Simulation summary

compound & space group & theory & electron band mass [m0] \\
\hline
rhombohedral Al$_2$Ga$_2$NP$_3$ & R3m, No. 160 & r2SCAN+D3(BJ) & 0.16 \\
tetragonal Ag$_2$CuInSe$_4$Ti & P-42m, No. 111 & SCAN & 0.71 \\